{"formula": "free-standing (101) slab of polar orthorhombic (Pca21) HfO₂ with 12 cation layers", "case": "polar axis along c, 3 H₂O adsorbed on each surface and 1 H⁺ transferred from the positive to the negative surface per 36 Å² cell", "xc": "r2SCAN+rVV10", "remark": "not checked against measurements", "mean bond length of O bound to 3 cations (at the polarization's negative face) [Å]": 2.11, "mean Bader charge of O bound to 3 cations (at the polarization's negative face) [e]": -1.31, "mean bond length of OH bound to 1 cation (at the polarization's negative face) [Å]": 2.05, "mean Bader charge of OH bound to 1 cation (at the polarization's negative face) [e]": -0.69, "mean bond length of OH bound to 2 cations (at the polarization's negative face) [Å]": 2.20, "mean Bader charge of OH bound to 2 cations (at the polarization's negative face) [e]": -0.70}
{"formula": "isolated slab with 10 metal-atom layers built from bulk P42/nmc ZrO₂ in the (101) orientation", "case": "clean slab, indexed to a 3.6 × 3.6 × 5.2 Å bulk cell", "xc": "r2SCAN+rVV10", "remark": "not checked against measurements", "mean bond length of O bound to 3 cations (at the surface) [Å]": 2.24, "mean Bader charge of O bound to 3 cations (at the surface) [e]": -1.34, "mean bond length of O bound to 4 cations (at the surface) [Å]": 2.21, "mean Bader charge of O bound to 4 cations (at the surface) [e]": -1.34}
{"formula": "a free-standing (111) film of 5 cation layers cut from polar orthorhombic (Pca21) Hf0.5Zr0.5O2", "case": "polar axis c, Hf and Zr in alternate planes, with 4 H2O taken up on each face per 45 Å² cell", "xc": "r2SCAN+rVV10", "remark": "not checked against measurements", "mean bond length of O bound to 3 cations (at the polarization's positive face) [Å]": 2.11, "mean Bader charge of O bound to 3 cations (at the polarization's positive face) [e]": -1.32, "mean bond length of O bound to 4 cations (at the polarization's positive face) [Å]": 2.19, "mean Bader charge of O bound to 4 cations (at the polarization's positive face) [e]": -1.34, "mean bond length of OH bound to 1 cation (at the polarization's positive face) [Å]": 2.14, "mean Bader charge of OH bound to 1 cation (at the polarization's positive face) [e]": -0.71}